r2SCAN meta-GGA predicts that TmCoGa3 (Pnma, #62) has an E_f of -0.50 eV/atom.